W(110)-(2×1)-O (0.5 ML, threefold hollow sites), reaction Hf(NMe2)4 → C8H23HfN4* + H* (by C-H scission, on the surface's metal atoms; Hf(NMe2)4 = tetrakis(dimethylamido)hafnium) at a full inhibitor layer of butanethiol (bound by BuSH → C4H9S* + ½ H2; 5.3 per nm²), less one molecule per cell,, 1.70 nm² cell
functional: rev-vdW-DF2//r²SCAN+rVV10
remark: not checked against measurements; the reference layer relaxed to a lower form
energy of the transition state with respect to the separated reactants: 1.59 eV
activation energy from the adsorbed state: 2.12 eV
shift of the transition-state energy by the inhibitor, inhibited less uninhibited surface, each at its best site: 3.49 eV

clean Ru(0001), reaction [C5H14NSi]* + HfCp2Me2 → Me* + [C5H14NSi]Hf(C5H5)2Me* (HfCp2Me2 = bis(cyclopentadienyl)dimethylhafnium) at a full inhibitor layer of (dimethylamino)trimethylsilane (bound by SiMe3(NMe2) → SiC5H14N* + ½ H2; 1.9 per nm²), 1.57 nm² cell
functional: optB88-vdW//r²SCAN+rVV10
remark: not checked against measurements; from a constrained structure, not a true saddle
energy of the transition state with respect to the separated reactants: 0.48 eV
activation energy from the adsorbed state: 1.24 eV

clean Cu(111), reaction [C6H5N]H* + AlEt3 → [C6H5N]AlEt2* + C2H6 (AlEt3 = triethylaluminium) at a full inhibitor layer of aniline (bound by aniline → C6H6N* + ½ H2; 5.4 per nm²), 1.48 nm² cell
functional: rev-vdW-DF2//r²SCAN+rVV10
remark: not checked against measurements; a lower path may exist; from a constrained structure, not a true saddle
energy of the transition state with respect to the separated reactants: 4.88 eV
activation energy from the adsorbed state: 5.37 eV

amorphous HfO2 with 6.7×10¹⁴ OH/cm², reaction O-[C3H9Si]* + Y(MeCp)3 → O-Y(MeCp)2* + [C3H9Si]MeCp (Y(MeCp)3 = tris(methylcyclopentadienyl)yttrium) at a full inhibitor layer of (dimethylamino)trimethylsilane (bound by SiMe3(NMe2) + H* → SiC3H9* + C2H7N; 2.5 per nm²), 1.19 nm² cell
functional: rev-vdW-DF2//r²SCAN+rVV10
remark: not checked against measurements; from a constrained structure, not a true saddle; one patch of a glass that a learned potential made
energy of the transition state with respect to the separated reactants: 3.05 eV
activation energy from the adsorbed state: 3.81 eV

amorphous SiO2 with 4.1×10¹⁴ OH/cm², reaction [C6H5O3P]H* + Ru(EtCp)2 → [C6H5O3P]Ru(EtCp)* + EtCpH (Ru(EtCp)2 = bis(ethylcyclopentadienyl)ruthenium) at a full inhibitor layer of phenylphosphonic acid (bound by PhPO3H2 + OH* → PC6H6O3* + H2O; 3.4 per nm²), less one molecule per cell,, 1.45 nm² cell
functional: HSE06-D3(BJ)//r²SCAN+rVV10
remark: not checked against measurements; an unconfirmed saddle; one patch of a glass that a learned potential made; the slab has a lower form
energy of the transition state with respect to the separated reactants: 1.94 eV
activation energy from the adsorbed state: 2.87 eV

pristine (100) surface of TiN, reaction [C4H10N]* + Mo(CO)6 → [C4H10N]Mo(CO)5* + CO at a full inhibitor layer of butylamine (bound by BuNH2 → C4H10N* + ½ H2; 5.6 per nm²), 1.78 nm² cell
functional: optB88-vdW//r²SCAN+rVV10
remark: not checked against measurements; from a constrained structure, not a true saddle
energy of the transition state with respect to the separated reactants: 3.59 eV

clean Mo(110), reaction C4H9S* + H2 → BuSH + H* at a full inhibitor layer of butanethiol (bound by BuSH → C4H9S* + ½ H2; 5.9 per nm²), 1.54 nm² cell
functional: optB88-vdW//r²SCAN+rVV10
remark: r2SCAN+rVV10 missed its lab check on layers' densities and losses; a higher saddle may lie on the way
energy of the transition state with respect to the separated reactants: 0.86 eV

amorphous Al2O3 with 7.2×10¹⁴ OH/cm², reaction O-H* + AlMe2(OiPr) → O-AlMe2* + iPrOH (AlMe2(OiPr) = isopropoxodimethylaluminium) at a full inhibitor layer of aniline (bound by aniline + OH* → C6H6N* + H2O; 4.5 per nm²), less one molecule per cell,, 1.11 nm² cell
functional: rev-vdW-DF2//r²SCAN+rVV10
remark: not checked against measurements; one patch of a glass that a learned potential made; the slab has a lower form; the top may be a constrained point on the way into the layer
energy of the transition state with respect to the separated reactants: 0.41 eV
shift of the transition-state energy by the inhibitor, inhibited less uninhibited surface, each at its best site: 2.57 eV

clean Co(0001), reaction [C4H10O3P]* + Ru(tmm)(CO)3 → [C4H10O3P]Ru(tmm)(CO)2* + CO (Ru(tmm)(CO)3 = tricarbonyl(trimethylenemethane)ruthenium) at a full inhibitor layer of butylphosphonic acid (bound by BuPO3H2 → PC4H10O3* + ½ H2; 5.4 per nm²), 1.47 nm² cell
functional: r²SCAN+rVV10
remark: not checked against measurements; a structure isn't fully relaxed; from a constrained structure, not a true saddle
energy of the transition state with respect to the separated reactants: 6.27 eV
activation energy from the adsorbed state: 6.61 eV